Simulation summary

DFT-PBEsol run on CaC2-II (space group C2/c) finished: minimum distance from Ca to any other atom = 2.541 Å